Computed values

compound & space group & functional & mean Ba–neighbor distance (5 nearest neighbors) [Å] & mean Sr–neighbor distance (5 nearest neighbors) [Å] \\
\hline
monoclinic Ba$_2$SrIrO$_6$ & C2/m & HSE06 & 2.770 & 2.410 \\